DFT results

crystal	symmetry	case	functional	outward displacement of the outermost K atoms relative to the slab centre [angstrom]
KVO3 (potassium metavanadate)	Pbcm	(1 0 0) face, K-terminated, with O beneath	DFT (r2SCAN)	-0.39